Computed values

Q: What does r2SCAN give for MnFe14Co (Cmmm)?
A: The mean Bader charge on manganese atoms is 0.27 e, the mean Bader charge on iron atoms is 0.00 e and the mean Bader charge on cobalt atoms is -0.30 e.